| Compound | Space group | Functional | Remark | Enthalpy of mixing ΔH_mix from the P6̄m2 end members BN and GaN [meV per atom] |
|---|---|---|---|---|
| Ga5BN6 | P-62m | HSE | doubtful: it includes the strain energy of another functional's geometry | 127.0 |